Compound, Symmetry, System, lab value, Functional, Calculated energy gap [eV]
KHfO3, C2/c, "(110) surface, 7.7 Å film", -, rMS-RPBEl, 3.1
Sr5Si4, "C2/m, #12", -, -, HISS, 0.0
AlMo2(10-11) surface, "P-3m1, #164", 6.6 Å slab, -, v2-sregTM, 0.0
Co2LaP2(100) surface, "P4/nmm, #129", 4.0 Å slab, "bulk Co2LaP2 (I4/mmm): band gap = 0 eV (a metal, no gap)", HSE06, 0.0